DFT results

TiRh5Si [P4/mmm]
functional: DFT (r2SCAN)
mean Bader basin volume V_Bader of Ti: 9.0 Å^3
mean Bader basin volume V_Bader of Rh: 16.3 Å^3
mean Bader basin volume V_Bader of Si: 9.1 Å^3

V7Sn [I4/mmm]
functional: DFT (r2SCAN)
mean Bader basin volume V_Bader of V: 13.3 Å^3
mean Bader basin volume V_Bader of Sn: 22.6 Å^3

Fe6GaSi [P4/mmm]
functional: DFT (r2SCAN)
mean Bader basin volume V_Bader of Fe: 11.3 Å^3
mean Bader basin volume V_Bader of Ga: 12.9 Å^3
mean Bader basin volume V_Bader of Si: 13.6 Å^3

Ti3FeRh2 [Cmmm]
functional: DFT (r2SCAN)
mean Bader basin volume V_Bader of Ti: 9.7 Å^3
mean Bader basin volume V_Bader of Fe: 16.2 Å^3
mean Bader basin volume V_Bader of Rh: 20.2 Å^3

Mg2AgAuAs2 [Pm]
functional: DFT (r2SCAN)
mean Bader basin volume V_Bader of Mg: 6.4 Å^3
mean Bader basin volume V_Bader of Ag: 23.9 Å^3
mean Bader basin volume V_Bader of Au: 28.1 Å^3
mean Bader basin volume V_Bader of As: 27.8 Å^3

La3MgCo8 [P3m1]
functional: DFT (r2SCAN)
mean Bader basin volume V_Bader of La: 20.1 Å^3
mean Bader basin volume V_Bader of Mg: 6.3 Å^3
mean Bader basin volume V_Bader of Co: 16.2 Å^3

HfBi4 [P4/mcc]
functional: r2SCAN+rVV10
mean Bader basin volume V_Bader of Hf: 16.5 Å^3
mean Bader basin volume V_Bader of Bi: 33.7 Å^3

La2Ni3PtSn4 [P-4m2]
functional: DFT (r2SCAN)
mean Bader basin volume V_Bader of La: 22.4 Å^3
mean Bader basin volume V_Bader of Ni: 16.8 Å^3
mean Bader basin volume V_Bader of Pt: 24.2 Å^3
mean Bader basin volume V_Bader of Sn: 22.3 Å^3

C10H9F2N3O [P-1]
functional: r2SCAN+rVV10
mean Bader basin volume V_Bader of C: 9.0 Å^3
mean Bader basin volume V_Bader of H: 6.3 Å^3
mean Bader basin volume V_Bader of O: 18.4 Å^3
mean Bader basin volume V_Bader of N: 12.1 Å^3
mean Bader basin volume V_Bader of F: 14.7 Å^3

Pd7GaGe2 [I4/mmm]
functional: DFT (r2SCAN)
mean Bader basin volume V_Bader of Pd: 17.0 Å^3
mean Bader basin volume V_Bader of Ga: 12.5 Å^3
mean Bader basin volume V_Bader of Ge: 12.8 Å^3

BaMgAgGa2 [Imm2]
functional: DFT (r2SCAN)
mean Bader basin volume V_Bader of Ba: 27.5 Å^3
mean Bader basin volume V_Bader of Mg: 8.3 Å^3
mean Bader basin volume V_Bader of Ag: 30.5 Å^3
mean Bader basin volume V_Bader of Ga: 27.2 Å^3

Cs2Cr4O13 [P21/c]
functional: DFT (r2SCAN)
mean Bader basin volume V_Bader of Cs: 36.2 Å^3
mean Bader basin volume V_Bader of Cr: 7.4 Å^3
mean Bader basin volume V_Bader of O: 18.2 Å^3

AuVO4 [Cc]
functional: r2SCAN+rVV10
mean Bader basin volume V_Bader of Au: 17.9 Å^3
mean Bader basin volume V_Bader of V: 7.8 Å^3
mean Bader basin volume V_Bader of O: 15.7 Å^3

La2Ni3CuGe4 [P-4m2]
functional: DFT (r2SCAN)
mean Bader basin volume V_Bader of La: 20.6 Å^3
mean Bader basin volume V_Bader of Ni: 14.7 Å^3
mean Bader basin volume V_Bader of Cu: 14.3 Å^3
mean Bader basin volume V_Bader of Ge: 18.3 Å^3

Sr4ZnAl3 [Pmm2]
functional: DFT (r2SCAN)
mean Bader basin volume V_Bader of Sr: 24.6 Å^3
mean Bader basin volume V_Bader of Zn: 42.0 Å^3
mean Bader basin volume V_Bader of Al: 41.8 Å^3

Sb3O7 [Imma]
functional: DFT (r2SCAN)
mean Bader basin volume V_Bader of Sb: 10.4 Å^3
mean Bader basin volume V_Bader of O: 14.5 Å^3

Zn(N3)2 [C2]
functional: DFT (r2SCAN)
mean Bader basin volume V_Bader of Zn: 11.4 Å^3
mean Bader basin volume V_Bader of N: 14.4 Å^3

KAg2RhF6 [R-3]
functional: DFT (r2SCAN)
mean Bader basin volume V_Bader of K: 18.5 Å^3
mean Bader basin volume V_Bader of Ag: 21.2 Å^3
mean Bader basin volume V_Bader of Rh: 11.8 Å^3
mean Bader basin volume V_Bader of F: 13.7 Å^3

BaCoTeO5 [C2/c]
functional: r2SCAN+U
mean Bader basin volume V_Bader of Ba: 23.3 Å^3
mean Bader basin volume V_Bader of Co: 11.9 Å^3
mean Bader basin volume V_Bader of Te: 8.5 Å^3
mean Bader basin volume V_Bader of O: 14.4 Å^3

Ni3Se4 [P-1]
functional: DFT (r2SCAN)
mean Bader basin volume V_Bader of Ni: 11.2 Å^3
mean Bader basin volume V_Bader of Se: 22.2 Å^3

Zr2TaAg [Pmmm]
functional: DFT (r2SCAN)
mean Bader basin volume V_Bader of Zr: 16.8 Å^3
mean Bader basin volume V_Bader of Ta: 24.1 Å^3
mean Bader basin volume V_Bader of Ag: 24.0 Å^3

RaUO4 [Pbcm]
functional: DFT (r2SCAN)
mean Bader basin volume V_Bader of Ra: 27.0 Å^3
mean Bader basin volume V_Bader of U: 14.5 Å^3
mean Bader basin volume V_Bader of O: 15.0 Å^3

MgRhAg2 [P4/mmm]
functional: DFT (r2SCAN)
mean Bader basin volume V_Bader of Mg: 5.7 Å^3
mean Bader basin volume V_Bader of Rh: 21.5 Å^3
mean Bader basin volume V_Bader of Ag: 18.6 Å^3

Mg2GeS4 [I-42m]
functional: DFT (r2SCAN)
mean Bader basin volume V_Bader of Mg: 6.5 Å^3
mean Bader basin volume V_Bader of Ge: 12.7 Å^3
mean Bader basin volume V_Bader of S: 35.7 Å^3

Ti6AlP2 [P-62m]
functional: DFT (r2SCAN)
mean Bader basin volume V_Bader of Ti: 12.2 Å^3
mean Bader basin volume V_Bader of Al: 21.1 Å^3
mean Bader basin volume V_Bader of P: 22.5 Å^3

Y3RhIr2ZnIn2 [Amm2]
functional: DFT (r2SCAN)
mean Bader basin volume V_Bader of Y: 15.0 Å^3
mean Bader basin volume V_Bader of Rh: 22.8 Å^3
mean Bader basin volume V_Bader of Ir: 28.6 Å^3
mean Bader basin volume V_Bader of Zn: 16.5 Å^3
mean Bader basin volume V_Bader of In: 21.0 Å^3

Fr2PdF4 [P4/mmm]
functional: DFT (r2SCAN)
mean Bader basin volume V_Bader of Fr: 39.3 Å^3
mean Bader basin volume V_Bader of Pd: 20.3 Å^3
mean Bader basin volume V_Bader of F: 16.0 Å^3

Ca6Cu2N [P2_1/c]
functional: DFT (r2SCAN)
mean Bader basin volume V_Bader of Ca: 18.3 Å^3
mean Bader basin volume V_Bader of Cu: 56.0 Å^3
mean Bader basin volume V_Bader of N: 21.0 Å^3

K2NaV5O14·5H2O [P-1]
functional: DFT (r2SCAN)
mean Bader basin volume V_Bader of K: 20.8 Å^3
mean Bader basin volume V_Bader of Na: 8.3 Å^3
mean Bader basin volume V_Bader of V: 6.5 Å^3
mean Bader basin volume V_Bader of O: 16.2 Å^3
mean Bader basin volume V_Bader of H: 2.0 Å^3

V5Mo5Cr2 [C2/m]
functional: DFT (r2SCAN)
mean Bader basin volume V_Bader of V: 11.2 Å^3
mean Bader basin volume V_Bader of Mo: 17.1 Å^3
mean Bader basin volume V_Bader of Cr: 12.9 Å^3

Sc2NiGeSi [C2/m]
functional: DFT (r2SCAN)
mean Bader basin volume V_Bader of Sc: 11.4 Å^3
mean Bader basin volume V_Bader of Ni: 15.7 Å^3
mean Bader basin volume V_Bader of Ge: 25.8 Å^3
mean Bader basin volume V_Bader of Si: 17.9 Å^3

SmCo12B6 [R-3m]
functional: DFT (r2SCAN)
mean Bader basin volume V_Bader of Sm: 16.8 Å^3
mean Bader basin volume V_Bader of Co: 10.3 Å^3
mean Bader basin volume V_Bader of B: 7.8 Å^3